1. Mg₃PtAg (Cmcm): DFT (r2SCAN) orbital-resolved DOS at EF for Pt 5d (eV⁻¹ per Pt atom) 0.18, orbital-resolved DOS at EF for Ag 4d (eV⁻¹ per Ag atom) 0.034
2. Ca₂LaNi₉ (R3̄m): DFT (r2SCAN) orbital-resolved DOS at EF for Ca 3d (eV⁻¹ per Ca atom) 0.15, orbital-resolved DOS at EF for La 5d (eV⁻¹ per La atom) 0.32, orbital-resolved DOS at EF for La 4f (eV⁻¹ per La atom) 0.045, orbital-resolved DOS at EF for Ni 3d (eV⁻¹ per Ni atom) 0.62
3. ThRu₂GeSi (I4mm): DFT (r2SCAN) orbital-resolved DOS at EF for Th 6d (eV⁻¹ per Th atom) 0.55, orbital-resolved DOS at EF for Th 5f (eV⁻¹ per Th atom) 0.22, orbital-resolved DOS at EF for Ru 4d (eV⁻¹ per Ru atom) 0.42, orbital-resolved DOS at EF for Ge 4s (eV⁻¹ per Ge atom) 0.023, orbital-resolved DOS at EF for Ge 4p (eV⁻¹ per Ge atom) 0.20, orbital-resolved DOS at EF for Si 3p (eV⁻¹ per Si atom) 0.15
4. Cu₁₄ZnSi (Amm2): DFT (r2SCAN) orbital-resolved DOS at EF for Cu 3d (eV⁻¹ per Cu atom) 0.11, orbital-resolved DOS at EF for Zn 3d (eV⁻¹ per Zn atom) 0.012, orbital-resolved DOS at EF for Si 3p (eV⁻¹ per Si atom) 0.45
5. Sc₄MnRu₅ (P4/mmm): DFT (r2SCAN) orbital-resolved DOS at EF for Sc 3d (eV⁻¹ per Sc atom) 0.34, orbital-resolved DOS at EF for Mn 3d (eV⁻¹ per Mn atom) 0.35, orbital-resolved DOS at EF for Ru 4d (eV⁻¹ per Ru atom) 0.60
6. Mg₄VPt₅ (P4/mmm): DFT (r2SCAN) orbital-resolved DOS at EF for V 3d (eV⁻¹ per V atom) 1.16, orbital-resolved DOS at EF for Pt 5d (eV⁻¹ per Pt atom) 0.18
7. CrMn₃Pt₁₂ (P4/mmm): DFT (r2SCAN) orbital-resolved DOS at EF for Cr 3d (eV⁻¹ per Cr atom) 1.54, orbital-resolved DOS at EF for Mn 3d (eV⁻¹ per Mn atom) 0.20, orbital-resolved DOS at EF for Pt 5d (eV⁻¹ per Pt atom) 0.83
8. Ti10FeAs5 (I422): DFT (r2SCAN) orbital-resolved DOS at EF for Ti 3d (eV⁻¹ per Ti atom) 0.86, orbital-resolved DOS at EF for Fe 3d (eV⁻¹ per Fe atom) 0.75, orbital-resolved DOS at EF for As 4s (eV⁻¹ per As atom) 0.006, orbital-resolved DOS at EF for As 4p (eV⁻¹ per As atom) 0.056
9. YCr₂O₆ (P3̄1m): r2SCAN+U orbital-resolved DOS at EF for Y 4d (eV⁻¹ per Y atom) 0.055, orbital-resolved DOS at EF for Cr 3d (eV⁻¹ per Cr atom) 0.61, orbital-resolved DOS at EF for O 2p (eV⁻¹ per O atom) 0.20
10. ScNi5Ge2 (Immm): DFT (r2SCAN) orbital-resolved DOS at EF for Sc 3d (eV⁻¹ per Sc atom) 0.49, orbital-resolved DOS at EF for Ni 3d (eV⁻¹ per Ni atom) 0.64, orbital-resolved DOS at EF for Ge 4s (eV⁻¹ per Ge atom) 0.033, orbital-resolved DOS at EF for Ge 4p (eV⁻¹ per Ge atom) 0.31
11. Ca₃Pd₇Au₂ (R3̄m): DFT (r2SCAN) orbital-resolved DOS at EF for Ca 3d (eV⁻¹ per Ca atom) 0.11, orbital-resolved DOS at EF for Pd 4d (eV⁻¹ per Pd atom) 0.52, orbital-resolved DOS at EF for Au 5d (eV⁻¹ per Au atom) 0.086
12. Y₆P₅Te (C2/m): DFT (r2SCAN) orbital-resolved DOS at EF for Y 4d (eV⁻¹ per Y atom) 0.27, orbital-resolved DOS at EF for P 3p (eV⁻¹ per P atom) 0.050, orbital-resolved DOS at EF for Te 5s (eV⁻¹ per Te atom) 0.001, orbital-resolved DOS at EF for Te 5p (eV⁻¹ per Te atom) 0.049